| Compound | Symmetry | Functional | Result |
|---|---|---|---|
| Zr24Sn7PoO64 | P-43m | r2SCAN | formation energy -3.2 eV/atom |
| Ni2Pd13 intermetallic | P-1 | r2SCAN | volume 15 Å³/atom |